According to r2SCAN+rVV10, nitrogen on the sulfur site (site 2 of 4) in MnSb2S4 [P-1] (1 of 16 replaced) (remark: not the ground state) has a total magnetic moment per cell of 19 μ_B and a maximum local spin moment of 4.435 μ_B.